Simulation summary

## HgCd<sub>3</sub>In<sub>5</sub>Ga<sub>3</sub>S<sub>16</sub> [No. 160]
DD-r2SCANH with spin-orbit coupling results
calculated bandgap energy: 2.27 eV

## 1T''-vanadium(IV) telluride
r2SCAN+rVV10 results
cell volume per atom: 25.9 Å3/atom

## ZnGa<sub>11</sub>N<sub>12</sub>H [No. 157], nonmagnetic calculation
r2SCAN meta-GGA results
ΔH<sub>f</sub>: -0.55 eV/atom

## potassium tetrahydridozincate (K<sub>2</sub>ZnH<sub>4</sub>) [No. 62]
DD-r2SCANH with spin-orbit coupling results
calculated bandgap energy: 6.89 eV

## B8 beryllium selenide
HSE06 hybrid DFT results
magnetic moment per atom: 0.00 μB/atom

## AcTaO<sub>4</sub> [No. 62]
r2SCAN+rVV10 results
cell volume per atom: 14.3 Å3/atom

## PtSn<sub>4</sub> [No. 152]
the RPA on formation and cohesion (on r2SCAN's orbitals) results
RPA cohesive energy: 4.03 eV/atom

## HoCuO<sub>2</sub> [No. 166]
HSE06 hybrid DFT results
remark: 4f levels left out
calculated bandgap energy: 3.92 eV

## Na<sub>14</sub>Li [No. 87], (101) facet
r2SCAN meta-GGA results
specific surface energy: 0.27 J m⁻²

## AlVO<sub>3</sub> [No. 148]
HSE06 hybrid DFT results
calculated minimum direct band gap: 3.20 eV
ρ: 4.51 g/cm³

## yttrium dioxycarbonate (Y<sub>2</sub>O<sub>2</sub>(CO<sub>3</sub>)) [No. 15], (11-2) facet
r2SCAN meta-GGA results
specific surface energy: 1.14 J m⁻²

## Ti<sub>8</sub>C<sub>2</sub>N<sub>5</sub> [No. 71]
GGA-PBEsol results
compression modulus: 261 GPa

## K<sub>2</sub>Pt<sub>2</sub>In [No. 71]
r2SCAN+rVV10 results
cell volume per atom: 25.9 Å3/atom

## Bi<sub>7</sub>Mg<sub>5</sub>Te<sub>16</sub> [No. 160], (0001) facet
RPBE results
ΔE<sub>ads</sub>(CO) at the RPBE level: -0.01 eV

## Rb<sub>2</sub>In<sub>4</sub>Se<sub>7</sub> [No. 159]
r2SCAN+rVV10 results
ρ: 4.48 g/cm³
formation energy ΔE<sub>cp</sub> relative to the most competing phases: 63 meV atom⁻¹
crystal binding energy relative to isolated atoms: 3.29 eV/atom

## NiIrWO<sub>6</sub> [No. 35]
r2SCAN meta-GGA results
ΔH<sub>f</sub>: -1.55 eV/atom

## LuGa<sub>3</sub> [No. 194], (10-11) facet
r2SCAN+rVV10 results
specific surface energy: 1.28 J m⁻²

## Ti<sub>8</sub>SnO [No. 20]
r2SCAN meta-GGA results
magnetic moment per atom: 0.00 μB/atom

## ScTa12As8S8 [R3m]
r2SCAN meta-GGA results
ρ: 9.72 g/cm³
formation energy ΔE<sub>cp</sub> relative to the most competing phases: 9 meV atom⁻¹
crystal binding energy relative to isolated atoms: 6.04 eV/atom
DOS at the Fermi level: 0.14 per eV per atom

## VW [No. 227], (210) facet
r2SCAN meta-GGA results
specific surface energy: 3.46 J m⁻²

## Ca<sub>3</sub>HgMo<sub>4</sub>O<sub>16</sub> [No. 81]
r2SCAN+rVV10 results
cell volume per atom: 12.8 Å3/atom

## Ca2Sc2O5 [Cmcm]
HSE06 hybrid DFT results
calculated minimum direct band gap: 5.07 eV

## Tl<sub>2</sub>Si<sub>3</sub>O<sub>7</sub> [No. 113]
r2SCAN meta-GGA results
cell volume per atom: 14.9 Å3/atom

## Ho5Sc3Ir2Al2 [F-43m]
r2SCAN meta-GGA results
remark: 4f moments left out
magnetic moment per atom: 0.00 μB/atom